Simulation summary

- InGaZnO$_{4}$ quenched into the amorphous state at 270 K ps⁻¹, Zn atom (bonded to 4 O; 2.47 Å from the defect) at interstitial H (charge +1; as a hydroxyl; nearest metals Zn at 2.5 Å, In at 2.8 Å, In at 2.8 Å, Ga at 3.0 Å and In at 3.1 Å): DFT-r2SCAN (remark: not checked against measurements; a learned potential made the glass; without the cell's charged background, about 0.2 eV higher per unit of positive charge; with the core hole its sign may differ) initial-state contribution to the Zn 1s binding energy shift from the average over Zn atoms in the defect-free film -0.30 eV, change in the atom's initial-state Zn 1s binding energy on introducing the defect 0.44 eV